Crystal  Symmetry  Case  Method  Remark  Result
Au₃InSn₃  R3̄  -  PBEsol  -  D(E) averaged from about 0.4 eV below to about 0.4 eV above EF 0.421 states/eV per atom
Al₂GaSb₃  Cc  (0 1 0) surface plane, 6.5 Å film  PBEsol  doubtful  E_vac − EF 4.87 eV
InIr₂Mg  Fm3̄m  Cd atom occupying a Mg lattice site (Cd_Mg), 1 in 8  r²SCAN+SOC  -  D(E) averaged from about 0.4 eV below to about 0.4 eV above EF 0.362 states/eV per atom
ordered Zr₀.₈₇₅Ti₀.₁₂₅N  P4/mmm  neutral B interstitial defect (Bᵢ), 32-atom cell, from the pure elements  HSE06  doubtful: it includes the strain energy of another functional's geometry  E_form 2.86 eV